HISS gives a Ge•(Si₂Ge) dangling bond near the relaxed Si$_{0.5}$Ge$_{0.5}$(001)/SiO$_2$ boundary (0.5 Å from interface 2 on the Si$_{0.5}$Ge$_{0.5}$ side) (remark: one site in one model; one charge is only metastable; the same calculation in HSE06 failed its lab check on Si and SiC) a transition level above valence band of Si0.5Ge0.5 (+1/0) of -0.38 eV.
TASK predicts that interstitial H near the interface of pseudomorphic Si0.5Ge0.5 on Si(001) (8.1 Å into the Si0.5Ge0.5 from interface 1, bonded to 1 Ge + 1 Si at charge +1, bonded to 1 Si at charge -1) (remark: one site in one model; a metastable level in HSE06; the same calculation in HSE06 missed its lab check) has a transition level above valence band of Si0.5Ge0.5 (+1/0) of 0.45 eV.
DFT (r2SCAN) gives interstitial hydrogen close to the interface of a HfO$_2$/SiO$_2$ bilayer on (001)-oriented Si$_{0.5}$Ge$_{0.5}$ biaxially strained to the Si lattice constant (6.7 Å into the Si0.5Ge0.5 from interface 1, the upper (001) face of Si0.5Ge0.5 against SiO2, bonded to 1 Ge + 1 Si at charge +1, bonded to 1 Si at charge -1) (remark: one site in one model; a metastable level in HSE06; includes a wider rearrangement of the stack; its depth differs with its charge; the same calculation in HSE06 missed its lab check) a transition level above valence band of Si0.5Ge0.5 (+1/0) of 0.29 eV.